First-principles data

Calculations on Pd replacing Co (Pd_Co) in ZnNiCoTi in F-43m (substitution level 1/8) with MVS (remark: doubtful) yield a net spin magnetisation per cell of 7.824 μB and a highest spin moment of any atom of 1.059 μB.
Calculations on S replacing Cl (S_Cl) in OsCs2O2Cl4 in I4/mmm (dopant: S, 25%) with PBEsol yield a net spin magnetisation per cell of 1 μB and a highest spin moment of any atom of 0.354 μB.
With PBEsol, we obtain for Ge replacing Te (Ge_Te) in β-TeO3 (substitution level 1/8) a net spin magnetisation per cell of 2 μB and a highest spin moment of any atom of 0.246 μB.
Calculations on a neutral Cd-on-Sb antisite in RaCdSbF in P4/nmm (32-atom cell) with HSE06 (remark: doubtful) yield a net spin magnetisation per cell of 1 μB and a highest spin moment of any atom of 0.166 μB.
With r2SCAN, we obtain for W substituting for Sr (5-fold site) in Sr5O4 in I4/m (1 in 20) a net spin magnetisation per cell of 3.997 μB.
Calculations on a neutral H vacancy in LiH2AsOF6 in Imma (44-atom cell) with AM05 yield a net spin magnetisation per cell of 1 μB.
With AM05, we obtain for neutral Bi on the Cr site (Bi_Cr) in CrBiF6 in R-3 (32-site supercell) a net spin magnetisation per cell of 9 μB and a highest spin moment of any atom of 2.741 μB.
With HSE12, we obtain for a neutral Na vacancy (V_Na) in Ru2SrNaO6 in Pmc21 (40-site supercell) (remark: doubtful) a net spin magnetisation per cell of 21 μB.
With r²SCAN+rVV10, we obtain for Mg replacing Cu (Mg_Cu) in orthorhombic CuGeO3 in Pmma (dopant: Mg, 25%) (remark: not the ground state) a net spin magnetisation per cell of 3 μB and a highest spin moment of any atom of 0.695 μB.
With rMS-RPBEl, we obtain for neutral vanadium on the Mg site (site 3 of 3) in FeVMg6O8 in P4/mmm (32-site supercell) a net spin magnetisation per cell of 16.18 μB and a highest spin moment of any atom of 3.483 μB.
With PBEsol+U, we obtain for Mn replacing In (Mn_In) in chalcopyrite InCuTe2 (dopant: Mn, 25%) (remark: doubtful: the moment doesn't fit the electron count, so bands are partly filled on this k-mesh) a net spin magnetisation per cell of 4.23 μB and a highest spin moment of any atom of 4.364 μB.
Calculations on a neutral Ir vacancy (V_Ir) in Zn4IrY in F-43m (24-site supercell) with PBEsol (remark: doubtful) yield a net spin magnetisation per cell of 1 μB.
Calculations on Ag replacing Ni (Ag_Ni) in Al2NiCoIr2Zr2 in P-4m2 (substitution level 1/4) with r2SCAN (remark: doubtful) yield a net spin magnetisation per cell of 5.326 μB.
Calculations on Mn replacing Ir (Mn_Ir) in Bi2IrMg6 in P31m (substitution level 1/6) with r2SCAN (remark: doubtful) yield a net spin magnetisation per cell of 3.291 μB.
Calculations on Ni replacing Zr (Ni_Zr) in cubic Zr3N4 (substitution level 1/12) with PBEsol+U (remark: doubtful) yield a net spin magnetisation per cell of 0.000 μB.
With PBEsol, we obtain for F replacing O (F_O) (4-fold site) in M-type TaGdO4 in C2/c (substitution level 1/16) a net spin magnetisation per cell of 27 μB and a highest spin moment of any atom of 6.780 μB.